Calculated properties

Sr$_3$GeO (Imma); r²SCAN+rVV10 and r²SCAN; electron-polaron mass m$_{pol}$: 0.19 m0; polaronic hole mass: 0.16 m0
CoPtIrO6 (P-31c); r²SCAN+U; Ir NQCC (absolute value): 174 MHz; frequency of the uppermost Ir NQR line: 87.1 MHz
ScAlO3 perovskite (Pnma), Eu on Sc's site, in the growth that favours it most; r²SCAN with HSE06 band edges; energy of formation for net charge +1 with the electron chemical potential at the VBM: 0.07 eV; energy of formation for net charge 0 with the electron chemical potential at the VBM: 0.89 eV
Ca$_3$Sr$_4$Ba$_2$ (C2/m); r²SCAN; ρ × λ (worst axis): 447 ×10⁻¹⁶ Ω m²; transport spin polarization P$_t$: -59 %
Zn$_2$Pt$_5$Mn (I4/mmm); r²SCAN with spin–orbit coupling; MAE/V: -1.08 MJ/m³; magnetic anisotropy energy (MAE): -0.79 meV per magnetic atom
IrCoNb (P6$_3$/mmc), Mössbauer signal from 193Ir nuclei; r²SCAN; QS(Ir): -2.07 mm/s; iridium electric field gradient (V$_{zz}$): -13.4 ×10²¹ V/m²; Ir-site field-gradient asymmetry parameter: 0.00
Co2NiZnN (P4/mmm); r²SCAN with spin–orbit coupling; orbital moment of Co for c-axis magnetisation: 0.023 μ_B; orbital moment per Ni atom (M ∥ a): -0.005 μ_B
FeCr$_2$C$_2$ (Cmcm); r²SCAN with spin–orbit coupling; MAE/V: 0.0014 MJ/m³; magnetic anisotropy energy (MAE): 0.0001 meV per magnetic atom
CrCoLi$_2$O$_4$ (P2/m); r²SCAN with spin–orbit coupling; Cr orbital magnetic moment (spin quantization axis along [0.08 0 1]): -0.022 μ_B; Cr orbital magnetic moment (spin quantization axis along [401]): -0.020 μ_B
ZnCd$_2$O$_3$ (Imm2); r²SCAN; rms displacement of Cd along the a axis at 298 K: 0.117 Å; root mean square displacement (RMSD) of Cd along the crystallographic b axis at 298 K: 0.113 Å; rms displacement of Cd along c at 298 K: 0.119 Å; rms displacement of Zn along the a axis at 298 K: 0.107 Å; root mean square displacement (RMSD) of Zn along the crystallographic b axis at 298 K: 0.099 Å; rms displacement of Zn along c at 298 K: 0.107 Å
ScP3O9 (Cc); r²SCAN; rms displacement of O along the a axis at 298 K: 0.108 Å; root mean square displacement (RMSD) of O along the crystallographic b axis at 298 K: 0.115 Å; rms displacement of O along c at 298 K: 0.112 Å
AuPtAgO$_4$ (Imma), Mössbauer signal from 197Au nuclei; r²SCAN; QS(Au): -1.96 mm/s; gold electric field gradient (V$_{zz}$): -16.1 ×10²¹ V/m²; Au-site field-gradient asymmetry parameter: 0.96